Computed values

| Formula | Symmetry | Case | Theory | Remark | Result |
|---|---|---|---|---|---|
| Hf4PtSe6Te4 | P3m1, trigonal | - | DFT (LDA) | doubtful: it includes the strain energy of another functional's geometry | formation energy -0.96 eV per atom |
| Cu5PdZn6 | C2/m, monoclinic | point defect In_Zn (next to 6 Cu, 2 Pd and 4 Zn), sublattice concentration 1/18 | DFT (r2SCAN) | doubtful: it relaxed to a cell whose proportions differ from the given one's by over 8% | average DOS within approximately ±0.4 eV of the Fermi level 0.248 states/eV per atom |
| NbO5Se | P1, triclinic | neutral point defect V_O (site 5 of 10), 28-atom simulation cell, with respect to the elemental phases | DFT (PBEsol) | - | ΔE_f 0.25 eV |
| NaSe2 | I-42d, tetragonal | point defect Bi_Se (4-fold site), sublattice concentration 1/32 | DFT (LDA) | doubtful: it includes the strain energy of another functional's geometry | substitution energy 1.00 eV |
| 2H-Ag | - | point defect Mo_Ag, sublattice concentration 1/36 | DFT (r2SCAN) | doubtful | substitution energy 2.50 eV |
| CaO4Tl2 | Cmcm, orthorhombic | neutral point defect V_Tl, simulation box of 42 atoms | HISS | - | calculated energy gap between occupied and unoccupied states 0.000 eV; total magnetization of the cell 3 μB; largest single-site spin moment (m_max) 0.889 μB |
| PdF3 | P321 | Au substituting for Pd (site 1 of 2), 1 in 9 | hybrid DFT (HSE06) | doubtful: the cell isn't fully relaxed | substitution energy 1.41 eV |
| AgGaZn2 | R3m, rhombohedral | point defect In_Zn (site 1 of 2), In doping level: 12.5% | hybrid DFT (HSE06) | - | average DOS within approximately ±0.4 eV of the Fermi level 0.276 states/eV per atom |